Task: estimate the PBEsol result for K2PtCl6-type rubidium hexachlorotitanate.
Answer: shear modulus (VRH average) 7.58 GPa, Young's modulus E in the Hill approximation 19.35 GPa, elastic stiffness c11 21.57 GPa, elastic stiffness c12 10.83 GPa, elastic stiffness c44 9.55 GPa and Voigt-Reuss-Hill Poisson ratio ν_VRH 0.276

Task: estimate the PBEsol result for Ta5NbW (space group Cm).
Answer: electronic DOS in a window of about ±0.4 eV centered on the Fermi energy 1.142 states/eV per atom and mixing energy relative to Ta6W and Nb6W in the C2/m structure -6.130 meV/atom